Simulation summary

gaseous Ir(O2CH)2, name: bis(formato)iridium by G0W0@ωB97X-D3(BJ)//ωB97X-D3(BJ) (remark: not checked against measurements) => ionization energy of occupied level 19, counted from the highest, degenerate levels grouped 21.3 eV, ionization energy of occupied level 20, counted from the highest, degenerate levels grouped 31.3 eV, ionization energy of occupied level 21, counted from the highest, degenerate levels grouped 34.6 eV
gaseous ZrCl3(NHtBu), name: (tert-butylamido)trichlorozirconium by G0W0@ωB97X-D3(BJ)//ωB97X-D3(BJ) (remark: not checked against measurements) => ionization energy of occupied level 19, counted from the highest, degenerate levels grouped 24.4 eV, ionization energy of occupied level 20, counted from the highest, degenerate levels grouped 27.7 eV, ionization energy of occupied level 21, counted from the highest, degenerate levels grouped 38.1 eV
gaseous BiPh2, name: diphenylbismuth by G0W0@ωB97X-D3(BJ)//ωB97X-D3(BJ) (remark: not checked against measurements) => ionization energy of occupied level 19, counted from the highest, degenerate levels grouped 19.2 eV, ionization energy of occupied level 20, counted from the highest, degenerate levels grouped 19.4 eV, ionization energy of occupied level 21, counted from the highest, degenerate levels grouped 19.5 eV, ionization energy of occupied level 22, counted from the highest, degenerate levels grouped 19.6 eV, ionization energy of occupied level 23, counted from the highest, degenerate levels grouped 23.3 eV, ionization energy of occupied level 24, counted from the highest, degenerate levels grouped 26.1 eV
gaseous CoCp(NMe3), name: (cyclopentadienyl)(trimethylamine)cobalt by G0W0@ωB97X-D3(BJ)//ωB97X-D3(BJ) (remark: not checked against measurements) => ionization energy of occupied level 19, counted from the highest, degenerate levels grouped 16.7 eV, ionization energy of occupied level 20, counted from the highest, degenerate levels grouped 16.9 eV, ionization energy of occupied level 21, counted from the highest, degenerate levels grouped 17.2 eV, ionization energy of occupied level 22, counted from the highest, degenerate levels grouped 20.7 eV, ionization energy of occupied level 23, counted from the highest, degenerate levels grouped 21.4 eV, ionization energy of occupied level 24, counted from the highest, degenerate levels grouped 23.7 eV
gaseous Ni(CO)2(PMe3), name: dicarbonyl(trimethylphosphine)nickel by G0W0@ωB97X-D3(BJ)//ωB97X-D3(BJ) (remark: not checked against measurements) => ionization energy of occupied level 19, counted from the highest, degenerate levels grouped 18.4 eV, ionization energy of occupied level 20, counted from the highest, degenerate levels grouped 22.8 eV, ionization energy of occupied level 21, counted from the highest, degenerate levels grouped 24.6 eV, ionization energy of occupied level 22, counted from the highest, degenerate levels grouped 34.0 eV
gaseous Mo(NtBu)H, name: (tert-butylimido)hydridomolybdenum by G0W0@ωB97X-D3(BJ)//ωB97X-D3(BJ) (remark: not checked against measurements) => ionization energy of occupied level 19, counted from the highest, degenerate levels grouped 26.7 eV
gaseous RuCl2Br, name: bromodichlororuthenium by G0W0@ωB97X-D3(BJ)//ωB97X-D3(BJ) (remark: not checked against measurements) => ionization energy of occupied level 19, counted from the highest, degenerate levels grouped 15.0 eV, ionization energy of occupied level 20, counted from the highest, degenerate levels grouped 24.5 eV, ionization energy of occupied level 21, counted from the highest, degenerate levels grouped 24.9 eV, ionization energy of occupied level 22, counted from the highest, degenerate levels grouped 25.4 eV
gaseous GaMe(NiPr2), name: (diisopropylamido)(methyl)gallium by G0W0@ωB97X-D3(BJ)//ωB97X-D3(BJ) (remark: not checked against measurements) => ionization energy of occupied level 19, counted from the highest, degenerate levels grouped 22.3 eV, ionization energy of occupied level 20, counted from the highest, degenerate levels grouped 22.8 eV, ionization energy of occupied level 21, counted from the highest, degenerate levels grouped 24.9 eV, ionization energy of occupied level 22, counted from the highest, degenerate levels grouped 24.9 eV, ionization energy of occupied level 23, counted from the highest, degenerate levels grouped 25.3 eV, ionization energy of occupied level 24, counted from the highest, degenerate levels grouped 25.4 eV
gaseous RuMeF3, name: trifluoro(methyl)ruthenium by G0W0@ωB97X-D3(BJ)//ωB97X-D3(BJ) (remark: not checked against measurements; a ground state's spin is unsure) => ionization energy of occupied level 19, counted from the highest, degenerate levels grouped 16.8 eV, ionization energy of occupied level 20, counted from the highest, degenerate levels grouped 16.8 eV, ionization energy of occupied level 21, counted from the highest, degenerate levels grouped 17.2 eV, ionization energy of occupied level 22, counted from the highest, degenerate levels grouped 23.5 eV, ionization energy of occupied level 23, counted from the highest, degenerate levels grouped 35.4 eV, ionization energy of occupied level 24, counted from the highest, degenerate levels grouped 36.2 eV
gaseous Si(SiMe3)F2, name: difluoro(trimethylsilyl)silicon by G0W0@ωB97X-D3(BJ)//ωB97X-D3(BJ) (remark: not checked against measurements) => ionization energy of occupied level 19, counted from the highest, degenerate levels grouped 16.9 eV, ionization energy of occupied level 20, counted from the highest, degenerate levels grouped 18.8 eV, ionization energy of occupied level 21, counted from the highest, degenerate levels grouped 22.4 eV, ionization energy of occupied level 22, counted from the highest, degenerate levels grouped 23.4 eV, ionization energy of occupied level 23, counted from the highest, degenerate levels grouped 36.8 eV
gaseous Rh(hfac), name: (hexafluoroacetylacetonato)rhodium by G0W0@ωB97X-D3(BJ)//ωB97X-D3(BJ) (remark: not checked against measurements; a ground state's spin is unsure) => ionization energy of occupied level 19, counted from the highest, degenerate levels grouped 16.1 eV, ionization energy of occupied level 20, counted from the highest, degenerate levels grouped 16.9 eV, ionization energy of occupied level 21, counted from the highest, degenerate levels grouped 17.1 eV, ionization energy of occupied level 22, counted from the highest, degenerate levels grouped 18.1 eV, ionization energy of occupied level 23, counted from the highest, degenerate levels grouped 18.4 eV, ionization energy of occupied level 24, counted from the highest, degenerate levels grouped 20.3 eV
gaseous Hf(CH2Ph)Cl3, name: (benzyl)trichlorohafnium by G0W0@ωB97X-D3(BJ)//ωB97X-D3(BJ) (remark: not checked against measurements) => ionization energy of occupied level 19, counted from the highest, degenerate levels grouped 21.9 eV, ionization energy of occupied level 20, counted from the highest, degenerate levels grouped 23.9 eV, ionization energy of occupied level 21, counted from the highest, degenerate levels grouped 24.2 eV, ionization energy of occupied level 22, counted from the highest, degenerate levels grouped 24.5 eV, ionization energy of occupied level 23, counted from the highest, degenerate levels grouped 24.5 eV, ionization energy of occupied level 24, counted from the highest, degenerate levels grouped 24.6 eV